* BaSbAs (#38): DFT (PBEsol) theoretical band gap 0.00 eV
* In2Ga2Al3As7 (#160), on the lattice of In2Ga2Al3P7: PBE0-1/3+SOC theoretical band gap 2.26 eV
* Zr2SiGeO8 (I-4m2): r²SCAN+D3(BJ)-ATM theoretical band gap 5.26 eV
* inverse spinel Mg2SnO4 (Imma): SCAN0 theoretical band gap 5.54 eV
* Fr2WOCl5 (#107), +3% biaxial strain in the (001) plane, other dimensions held: HSE12 theoretical band gap 0.00 eV
* Rb2Na2TiTe4 (#21): HSE06 hybrid DFT theoretical band gap 2.21 eV
* LaSc3N4 (#187), on the lattice of YSc3N4: r2SCAN meta-GGA theoretical band gap 0.00 eV
* Be4SeO3 (#215): r²SCAN+D4 theoretical band gap 2.06 eV
* Hg2Cd2Se3Te (Pm), +1.5% biaxial strain in the (100) plane, other dimensions held: DFT-LDA theoretical band gap 0.00 eV
* SrPtO3 (#74), +2% biaxial strain in the (100) plane: HSE06 hybrid DFT theoretical band gap 1.43 eV
* MnCo7 (#225): HSE06 hybrid DFT theoretical band gap 0.00 eV
* C2ZnN2S2 (#14): PBEsol+D3(BJ)+U theoretical band gap 2.77 eV